Calculated properties

crystal  case  functional  remark  length of the breaking C-H bond in the transition state [Å]  magnitude of the TS imaginary frequency with the slab atoms held fixed [cm^-1]  Bader charge on the adsorbate in the transition state (net) [e]  zero-point energy correction to the forward activation energy [eV]
reaction Rh(cod)(Cp)* → Rh(cyclo[CH2CH2CHCHCH2CHCHCH])(Cp)* + H* on Rh(211) precovered with 7.9 O per nm²  1.78 nm² cell, cod: 1,5-cyclooctadiene  rev-vdW-DF2  the barrier may be too high, as the path starts above the reactants' lowest state; the layer rearranges into a higher form than its reference, and a lower one may exist  1.48  529  0.37  -0.09